crystal, case, theory, remark, quadrupole coupling C_Q of ¹⁷O [MHz]
low-density non-crystalline InGaZnO4 (mass density 4.75 g/cm³), "O atom (bonded to 1 In, 1 Ga and 1 Zn; 3.98 Å from the defect) at interstitial H (charge +1; as a hydroxyl; nearest metals Zn at 2.4 Å, In at 2.5 Å, Zn at 2.6 Å, Ga at 3.3 Å and Ga at 3.7 Å)", LAK on r2SCAN geometries, such values missed their lab check; a learned potential made the glass, 3.19